Calculated properties

Within rev-vdW-DF2, YTlSe$_{3}$ (R3m) is found to have a bulk modulus of 34 GPa. PdPtAgZn (I4/mmm) was studied in SevenNet-0 (machine-learned potential), where its bulk modulus equals 155 GPa. ordered Sn$_{0.5}$Ge$_{0.25}$Si$_{0.25}$ (P3m1) was studied in PET-OMat-S (machine-learned potential), where its bulk modulus equals 47 GPa. Mo$_{2}$Si$_{3}$C$_{5}$ (R3m) was studied in PBEsol, where its bulk modulus equals 229 GPa. Within PBEsol, NiMgGa (Amm2) is found to have a bulk modulus of 87 GPa. ZrTaNb$_{2}$ (Fm$\bar{3}$m) was studied in PBEsol, where its bulk modulus equals 161 GPa. Within vdW-DF, AlRhF$_{6}$ (R$\bar{3}$) is found to have a bulk modulus of 57 GPa. InSnIBr2 (C2/m) was studied in PET-MAD-S 1.6 (machine-learned potential), where its bulk modulus equals 10 GPa. Mg$_{2}$InSc$_{3}$Cu$_{6}$ (Immm) was studied in PBEsol, where its bulk modulus equals 96 GPa. ordered SrS$_{0.5}$Se$_{0.5}$ (R$\bar{3}$m) was studied in r²SCAN, where its bulk modulus equals 48 GPa. Within PBEsol, PbB$_{2}$SnO$_{6}$ (R$\bar{3}$) is found to have a bulk modulus of 118 GPa. Within PET-OMAD-S (machine-learned potential), CaB$_{2}$C$_{2}$ (I4/mcm) is found to have a bulk modulus of 141 GPa. Within AM05, NaBeSb (P-6m2) is found to have a bulk modulus of 35 GPa. InCuSe$_{2}$ (R$\bar{3}$m) was studied in PET-MAD-S 1.6 (machine-learned potential), where its bulk modulus equals 52 GPa. In experiments on InCuSe2 (chalcopyrite, I-42d), the bulk modulus is 62 GPa. Cs$_{6}$B$_{2}$AsP$_{3}$ (P1) was studied in PBEsol, where its bulk modulus equals 16 GPa. Rh$_{2}$Al$_{2}$Sn (P$\bar{3}$m1) was studied in HSE06, where its bulk modulus equals 160 GPa. Within PBEsol, rock-salt SnTe (Fm-3m) is found to have a bulk modulus of 48 GPa. When SnTe (Fm-3m) is measured, the bulk modulus is 43.3 GPa (cubic, single crystal, 250 K, from single-crystal elastic constants). SrLaCu (Cmcm) was studied in PBEsol, where its bulk modulus equals 22 GPa. Hg$_{2}$Zn$_{4}$S$_{3}$Te$_{3}$ (P3m1) was studied in PET-OMAD-S (machine-learned potential), where its bulk modulus equals 53 GPa. PdCuAl$_{2}$ (P4/mmm) was studied in PBEsol, where its bulk modulus equals 153 GPa. Within PET-OMat-S (machine-learned potential), LaHfCu$_{2}$ (P4/mmm) is found to have a bulk modulus of 77 GPa. Within PBEsol, Mg$_{2}$AsN$_{3}$ (Cmc2$_{1}$) is found to have a bulk modulus of 137 GPa. Within HSE06+D3(BJ), ZrSn2S6 (R-3) is found to have a bulk modulus of 41 GPa. Within PBEsol, InAl$_{3}$As$_{2}$Sb$_{2}$ (Pm) is found to have a bulk modulus of 58 GPa.